| compound | symmetry | method | result |
|---|---|---|---|
| RbMnAuCl6 | No. 5 | r2SCAN+U+rVV10 | effective valence band density of states (300 K) 1.4e+21 cm⁻³; valence-band separation E_v1 − E_v2 within the VBM spin channel 0.06 eV; absolute energy difference between the majority- and minority-spin VBMs 0.36 eV |
| MgVP4O12 | No. 15 | r2SCAN+U | effective valence band density of states (300 K) 6.1e+20 cm⁻³; valence-band separation E_v1 − E_v2 within the VBM spin channel 0.00 eV |